Calculated properties

At the PBEsol level, orthorhombic Ga₃PAs₂ (Imm2) shows a formation energy of -0.34 eV/atom.
According to WC, monoclinic InAlS₃ (Cm) (remark: doubtful: it includes the strain energy of another functional's geometry) has a formation energy of -0.80 eV/atom.
At the RPBE level, tetragonal AlAg (P4/nmm) shows a formation energy of -0.05 eV/atom.
At the PBE level, tetragonal Pb₂SnHfO₆ (P4/mmm) (remark: doubtful: it includes the strain energy of another functional's geometry) shows a formation energy of -1.90 eV/atom.